RPBE predicts that interstitial C at the asymmetric 33.6° grain boundary (-2 -13 5)/(-3 -3 2) (Σ33) in bcc Mo (site ranked 56 of 76 from the most stable by a learned potential, 0.72 solute atoms per nm²) (remark: not checked against measurements) has a segregation energy, E_seg = E(segregated) − E(most stable site in bulk Mo) of -0.28 eV.